compound & space group & theory & α_L (directional avg., 300 K, ML potential) [ppm/K] & mean linear thermal expansion coefficient from 300 to 1000 K predicted by a machine-learning potential [ppm/K] & Grüneisen parameter γ at 300 K (MLIP) & α_V K_T (300 K, ML potential) [MPa/K] \\
\hline
Li3Zr2Ir4Te12 & P2/m & a learned potential, quasi-harmonic to first order, on a structure that the potential relaxed and DFT didn't & 16.0 & 16.7 & 1.20 & 1.96 \\